Simulation summary

| compound | symmetry | case | method | result |
|---|---|---|---|---|
| Cs4Cu2Cd5S8 | Pnc2 | - | r2SCAN | shear elastic modulus 11 GPa; Young's modulus (Y) 29 GPa |
| WOs2Al3Ge2 | P4/mmm | (110) surface | r2SCAN | electron work function 4.8 eV |
| Ca3MgAlCO2N | R3m | - | HSE06 | magnetization M 0.0 μB per atom |
| (01-13)-oriented ZnSn4Te5 surface | P3m1 | - | r2SCAN+rVV10 | E_surf 0.4 J m-2 |
| VO2 | P4/nmm | - | r2SCAN+U | shear elastic modulus 46 GPa; Young's modulus (Y) 115 GPa |
| MgBe4S5 | I-4 | - | HSE06 | calculated minimum direct band gap 4.64 eV |
| AgScSe2 | P-3m1 | - | HSE06 | calculated bandgap 1.5 eV |
| Sc10O6Se9 | P-1 | temperature: 300 | Boltzmann equation in r2SCAN+rVV10 | mean phonon thermal conductivity κph at 300 K calculated using r2SCAN with van der Waals corrections 2.79 W/(m·K); minimum over directions of the lattice thermal conductivity κl at 300 K from r2SCAN Boltzmann transport 2.55 W/(m·K); lattice thermal conductivity anisotropy ratio κ_max/κ_min at 300 K (BTE, r2SCAN) 1.18; r2SCAN+vdW average phonon linewidth-to-frequency ratio at 300 K 2.1 %; proportion of κL due to wave-like phonon tunnelling at 300 K (Boltzmann equation, r2SCAN) 18.06 % |
| (100)-oriented Si2TeS3 surface | P2_1 | - | r2SCAN+rVV10 | E_surf 0.1 J m-2 |
| (001)-oriented Mg4Ni6Ge2AsO16 surface | C2/m | - | r2SCAN | E_surf 1.6 J m-2 |
| elpasolite K2LiAlH6 | - | - | HSE06 | calculated bandgap 3.6 eV |
| TeSe | P1 | - | r2SCAN+rVV10 | volume 30 Å^3/atom |